DFT results

restructured amorphous Al2O3 bearing OH groups, of which 3.6 per nm² have been replaced with fluorine, reaction OH(surface) + 1/2 F2(g) → F(surface) + 1/2 O2(g) + 1/2 H2(g), 1.11 nm² surface cell by rev-vdW-DF2//r²SCAN+rVV10 (remark: not checked against measurements; a rebuilt layer, which a real surface needn't reach; one patch of a glass that a learned potential made) => integral reaction energy at this coverage, averaged from zero coverage -0.72 eV
gaseous Si(SiCl3)Cl⁺, doublet, cation of: chloro(trichlorosilyl)silicon by ωB97X-D3(BJ) => energy of zero-point vibrations 0.226 eV, lowest harmonic wavenumber ν̃_min 6 cm-1, maximum harmonic vibrational wavenumber 692 cm-1
hydroxylated (101) surface of α-cristobalite SiO2, 4.9 OH nm⁻², all single silanols, reaction O-H* + AlCl3 → O-AlCl2* + HCl (first ligand exchange), 1.63 nm² surface cell by transition-state theory on rev-vdW-DF2//r²SCAN+rVV10 (remark: r2SCAN+rVV10 missed its lab check on barriers; a lower path may exist) => log10 of the rate constant in s⁻¹ from the adsorbed state at 100 °C 4.1, log10 of the rate constant in s⁻¹ from the adsorbed state at 200 °C 5.7, log10 of the rate constant in s⁻¹ from the adsorbed state at 300 °C 6.8, log10 of the rate constant in s⁻¹ from the adsorbed state at 400 °C 7.6
a-InGaZnO4 at a low density of 5.53 g/cm³, O atom (bonded to 1 In, 1 Ga and 1 Zn; to 1 In, 1 Ga and 2 Zn without the defect; 2.59 Å from the defect) at an O vacancy (charge +2; the missing O was bonded to 3 In and 1 Zn; nearest metals In at 2.2 Å, In at 2.4 Å, In at 2.8 Å, In at 3.3 Å and Zn at 3.5 Å) by DFT (r2SCAN) (remark: not checked against measurements; a learned potential made the glass; includes a lasting rearrangement of the glass; without the cell's charged background, about 0.2 eV higher per unit of positive charge; with the core hole its sign may differ) => initial-state oxygen 1s core-electron binding energy minus its mean value in the film without defects -0.05 eV, change in the atom's initial-state O 1s binding energy on introducing the defect 0.03 eV
an O vacancy with added 2 H near the interface of amorphous SiO2 on amorphous InGaZnO4, 1.6 Å into the amorphous SiO2 from interface 1 by TASK (remark: one site in one model; one charge is only metastable; includes a wider rearrangement of the stack; the same calculation in HSE06 missed its lab check) => (+1/0) charge transition level above the a-InGaZnO4 VBM -0.58 eV
Al3Ti film grown by thermal ALD from successive Ti(C6H6)2, Al(CH3)3 and H2 exposures, in that order, on Al-terminated Al3Ti(110), doses: 10 Pa for 2 s then 100 Pa for 10 s then 100 Pa for 10 s, with 5 s purges by a mean-field microkinetic model on rev-vdW-DF2 (worse than guessing on published processes) (remark: this model missed its lab check; the model has no sink for the precursor's carbon, so any that stays limits growth; saturation is unsure, as dense layers rebuild the surface; no growth of Al3Ti, with solid TiC favoured; that may be false, as this functional puts deposition too far uphill) => net growth per cycle of aluminum at a deposition temperature of 100 °C 0.00 atoms/nm², net growth per cycle of titanium at a deposition temperature of 100 °C 0.00 atoms/nm²
gas-phase dissociation SiH3(NEtMe) → SiH2(NEtMe) + H by ωB97M-V//ωB97X-D3(BJ) (remark: not checked against measurements) => bond strength (BDE, 0 K) 3.80 eV
methyl-terminated OSG (SiCOH) with Me/Si ≈ 0.33 (Si30C10O55H30 cell), one Ne atom, energetically preferred site in one glass model, centered 2.84 Å from the nearest atom of the unperturbed network, closest approach Ne–H at 2.84 Å by rev-vdW-DF2 on r²SCAN+rVV10 geometries (remark: not checked against measurements; the glass is a bond-switching model) => solution energy (relative to the free gas, negative if bound) -0.09 eV
Cu2O(100) slab with 5.6 bridge-bonded OH per nm² (native Cu oxide model), reaction [C2H3O2]* + Ru(EtCp)2 → EtCp* + [C2H3O2]Ru(EtCp)* (Ru(EtCp)2 = bis(ethylcyclopentadienyl)ruthenium) at a full inhibitor layer of acetic acid (bound by AcOH + OH* → C2H3O2* + H2O; 5.6 per nm²), less one molecule per cell,, 10 Pa gas pressure, 1.43 nm² cell by transition-state theory on rev-vdW-DF2//r²SCAN+rVV10 (remark: not checked against measurements; from a constrained structure, not a true saddle; the constraint may raise the top; with estimated vibrations) => log10(k/s⁻¹) from the adsorbed state at 250 °C -21.6
H3O⁺-mediated Si–O bond hydrolysis in Si(OH)3–OSi(OH)3 (SiO2 cluster model) in aqueous solution, no further explicit waters, etchant at 1 mol/L, associative path by r²SCAN-D4/SMD//B3LYP-D4 (remark: this method missed its lab check; with so few waters the separated reactants lie too high, so the etchant seems too reactive) => ΔG(separated reactants → reactant complex) at 25 °C -23.1 kJ mol⁻¹, activation free energy from the separated reactants to the first transition state (Si–O bond formation) at 25 °C 72.8 kJ mol⁻¹, Gibbs energy of the addition intermediate at 25 °C measured from the isolated reactants 50.4 kJ mol⁻¹, ΔG of TS2 vs. separated reactants (Si–O cleavage, 25 °C) 59.6 kJ mol⁻¹, ΔG of the product complex vs. separated reactants (25 °C) 21.1 kJ mol⁻¹
K/1H-MoS2 free-standing monolayer with one S2 double vacancy, both S atoms of a column removed (one K atom) by HSE06+rVV10 on r²SCAN+rVV10 geometries (remark: the same calculation in r2SCAN+rVV10 missed its lab check) => −ΔE_ads at the most stable site, relative to the free atom 3.03 eV, ΔE_TS for atom permeation, referenced to the gas-phase atom 4.21 eV, ΔE at the most stable site, relative to an adatom on the defect-free sheet -1.11 eV, energy of the penetration transition state referenced to the adatom on the pristine sheet 6.12 eV
the reaction Ti(C6H6)2(g) + Si2H6(g) → TiSi2(s) + 2 C6H6(g) + 3 H2(g) by RPBE//rev-vdW-DF2 (remark: this method missed its lab check, putting depositions too far uphill) => reaction energy (electronic) -2.13 eV, reaction free energy at 200 °C with each gas at 1 bar -3.76 eV, reaction free energy at 300 °C with each gas at 1 bar -4.08 eV, reaction free energy at 400 °C with each gas at 1 bar -4.40 eV